Simulation summary

compound & system & functional & Z*(Y), mean [e] & Z*(Hf), mean [e] & Z*(P), mean [e] & Z*(O), mean [e] \\
\hline
Y- and P-codoped o-HfO$_{2}$ (Pca2₁), Y at 6.25% and P at 6.25% of the cation sublattice & zero stress, one Hf$_{28}$Y$_{2}$P$_{2}$O$_{64}$ special quasirandom structure (SQS) & r2SCAN+rVV10 & 4.02 & 5.16 & 3.98 & -2.51 \\